Simulation summary

[PET-MAD-S 1.6+D3(BJ) (machine-learned potential)] WSTe (space group R3m), two-dimensional crystal, layer count 1: energy of cleavage = 0.5 J/m²